Computed values

(111) surface of germanium with every outermost atom terminated by a single hydrogen atom, etch step (*Ge)3GeH + Br(g) → (*Ge)3Ge• + HBr(g) (Br• taking H), 1.25 nm² cell | HSE06-D3(BJ)//r2SCAN+rVV10 with a ωB97M-V cluster correction (remark: r2SCAN+rVV10 missed its lab check on barriers; no saddle was found; semilocal DFT tends to lower or remove radicals' barriers) | overall barrier (largest rise from any state to a later one, desorption included): 0.15 eV
In-Ga-Zn oxide (amorphous, 5:1:6 metal atomic ratio), O atom (bonded to 1 In and 2 Zn; 2.73 Å from the defect) at interstitial H (charge -1; as a hydroxyl; nearest metals Zn at 2.5 Å, Zn at 2.6 Å, Ga at 2.7 Å, In at 2.7 Å and In at 2.8 Å) | DFT (r2SCAN) (remark: such values missed their lab check; a learned potential made the glass; it may ionize in a larger cell; metals trap two of the electrons, and in HSE06 such forms are almost never as stable as charge +1; includes a lasting rearrangement of the glass) | quadrupole coupling C_Q of ¹⁷O: 4.42 MHz | field-gradient asymmetry η: 0.49
amorphous InGaZnO$_4$ slab bearing 6.9 OH per square nanometer of surface, band of the Al-O stretch of OH bonded to Al (mixed with the skeletal bend at Ga bonded to five O; the lower in wavenumber of 2 such; one mode per cell) at the reacting site after the step O-AlMe(OiPr)* + H2O → O-Al(OH)(OiPr)* + CH4 (earlier: AlMe2(OiPr) monomer binds at O-H and loses Me as CH4), 1.2 nm² cell | DFT-PBEsol (remark: one small patch, and a learned potential made the glass; the product may have lower forms) | mean length of the stretching bonds: 1.713 Å
reaction SiI$_3$OCH(CH$_2$N(CH$_3$)$_2$)(CH$_3$)* → dmap* + SiI$_3$* on Ni/Si-terminated NiSi(010) (axes b < a < c), dmap: 1-dimethylamino-2-propoxide | RPBE//rev-vdW-DF2 (remark: the path may rise further; it probably has a faster way to split; may include a sideways shift of the top layer, which this method favours; only an estimate, as no saddle converged) | energy of the transition state relative to the gas-phase reactant: 0.71 eV
gaseous NiBr, name: nickel monobromide | binary-encounter-Bethe (BEB) theory on G0W0 levels//ωB97X-D3(BJ) (remark: not checked against measurements) | peak total electron-impact ionization cross section: 7.81 Å² | electron energy at the peak of the ionization cross section: 92 eV
dissociation step [Mg(C$_3$H$_3$O$_4$)(H$_2$O)$_4$]⁺ = [Mg(C$_3$H$_2$O$_4$)(H$_2$O)$_4$] + H⁺ (aqueous), ligand, in any protonation state: malonate | r2SCAN-D4/SMD//B3LYP-D4 with no outer waters and a literature proton hydration energy (remark: the same calculation in ωB97M-V/SMD missed its lab check; the method's mean absolute error on like measurements is 4.0 log units) | pKa at 25 °C: 2.2
tetragonal germania, tungsten substituting for germanium, charge +1, 1 unpaired electron, no free-carrier scattering, 1e20 defects/cm³, averaged over directions | r2SCAN + T-matrix and Boltzmann transport (remark: this method missed its lab check on dopants that give free carriers; the defect's scattering is probably a little low; leaves out scattering by the defect's spin or reorientation) | reduction of the lattice thermal conductivity at 300 K: 25 % | added thermal resistivity at 300 K: 6.1 m K/kW
aqueous oxidation of the Si-H bond of Si(SiH3)(CH3)(OH)-H (a cluster model of silicon with carbon) by peracetic acid, 3 further explicit waters, etchant at 1 mol/L, multistep oxidation | ωB97M-V/SMD//B3LYP-D4 (remark: this method missed its lab check) | log10 of the Eyring rate per bond in s⁻¹ (25 °C, 1 mol/L of etchant): -6.3 | log10 of the second-order Eyring rate constant per bond in L mol⁻¹ s⁻¹ (25 °C, dilute limit): -6.3
bare Al(111), band of the antisymmetric N-C stretch of CH3 bonded to N (mixed with the rock of CH3 bonded to N; the lower in wavenumber of 2 such; one mode per cell) at the reacting site after the step SiMe3* → SiMe2* + Me* (earlier: SiMe3(NMe2) dissociates at its bond to NMe2), 1.1 nm² cell | rev-vdW-DF2 (remark: not checked against measurements; the product may have lower forms) | infrared intensity (per cell, field normal to the surface): 0.0 km/mol
Ga dangling bond (back-bonds to two As and one O) near Al$_2$O$_3$ on In$_{0.5}$Ga$_{0.5}$As(001) with a cation-terminated surface, 0.5 Å into the In0.5Ga0.5As from interface 1, the upper cation-terminated (001) face of In0.5Ga0.5As against Al2O3, total charge 0, reaction: Ga• + H2 → Ga-H + H | LC-ωPBE (remark: one path at one site in one model; not checked against measurements) | reaction energy from separated reactants to separated products: 1.20 eV
β-silicon nitride in P6$_3$/m, no. 176, rhodium interstitial, charge -2, spin 1/2, about C3h symmetry, nucleus: N with 3 Si at 1.73 to 1.74 Å, 6.0 Å from the atom with the most spin, mean of 6 alike | DD-PBE0 on HSE06 geometries (remark: this charge is never the stable one) | isotropic ¹⁴N hyperfine coupling a: 1.48 MHz | axial ¹⁴N hyperfine coupling b (A∥ = a + 2b): 0.08 MHz | quadrupole coupling eQVzz/h of ¹⁴N: -2.41 MHz | net spin on the atom (in its Voronoi cell): 0.003 electrons
In-Ga-Zn oxide (amorphous, 4:1:1 metal atomic ratio), O atom (bonded to 4 In; to 3 In without the defect; 3.15 Å from the defect) at an O vacancy (charge +2; the missing O was bonded to 3 In; nearest metals In at 2.3 Å, In at 2.4 Å, In at 2.8 Å, In at 3.6 Å and In at 3.6 Å) | HSE06 on r2SCAN geometries (remark: such values missed their lab check; a learned potential made the glass; includes a lasting rearrangement of the glass; the sign means little, as η is near 1) | quadrupole coupling C_Q of ¹⁷O: 2.98 MHz